Task: estimate the TASK result for LaRhAl<sub>4</sub>Si<sub>2</sub> (space group P4/mmm).
Answer: density of electronic states g(E) within roughly 0.4 eV on either side of the Fermi level 0.252 states/eV per atom

Task: estimate the hybrid DFT (HSE06) result for P substituting for Te (next to 3 K, 1 Sc and 2 Y) in K2YScTe4 (space group P2/m) (1 in 16) (remark: doubtful: it includes the strain energy of another functional's geometry).
Answer: energy of substitution 2.12 eV

Q: What does DFT (LDA) give for the (010) surface of YWO4 (space group C2/c) (16.4 Å film)?
A: The electron work function is 3.77 eV.

Task: estimate the hybrid DFT (HSE06) result for the neutral V<sub>Al</sub> defect (6-fold site) in SrLa<sub>2</sub>Ag<sub>2</sub>Al<sub>7</sub> (space group C2/m) (36-atom cell).
Answer: density of electronic states g(E) within roughly 0.4 eV on either side of the Fermi level 0.393 states/eV per atom